First-principles data

a learned potential, on a structure that the potential relaxed and DFT didn't gives KBa14GdSc16O40 (space group Pm) a volume by a learned potential, on a structure that it relaxed and DFT didn't of 15.27 Å³ per atom, a formation energy by a learned potential, on a structure that it relaxed and DFT didn't of -3.501 eV per atom and an energy above rivals by a learned potential, on a structure that it relaxed and DFT didn't of 54 meV per atom.
a learned potential, on a structure that the potential relaxed and DFT didn't predicts that orthorhombic YHf2N2 (space group Immm, No. 71) has a volume by a learned potential, on a structure that it relaxed and DFT didn't of 15.25 Å³ per atom, a formation energy by a learned potential, on a structure that it relaxed and DFT didn't of -1.530 eV per atom and an energy above rivals by a learned potential, on a structure that it relaxed and DFT didn't of 55 meV per atom.
a learned potential, on a structure that the potential relaxed and DFT didn't gives hexagonal Ta3ReSi2 (space group P-62m, No. 189) a volume by a learned potential, on a structure that it relaxed and DFT didn't of 15.35 Å³ per atom, a formation energy by a learned potential, on a structure that it relaxed and DFT didn't of -0.522 eV per atom and an energy above rivals by a learned potential, on a structure that it relaxed and DFT didn't of 65 meV per atom.
a learned potential, on a structure that the potential relaxed and DFT didn't predicts that rhombohedral ScWN3 (space group R3c, No. 161) has a volume by a learned potential, on a structure that it relaxed and DFT didn't of 11.48 Å³ per atom, a formation energy by a learned potential, on a structure that it relaxed and DFT didn't of -0.924 eV per atom and an energy above rivals by a learned potential, on a structure that it relaxed and DFT didn't of 118 meV per atom.